DFT results

- ordered Mg$_{0.5}$Zn$_{0.5}$O in No. 26, interstitial palladium (Pd$_{i}$), atomically ordered alloy: r2SCAN with HSE06 band edges (remark: a lower state may be missing; such peaks were too low in GaN) luminescence band maximum for radiative capture of a hole by the defect with charge 0 1.02 eV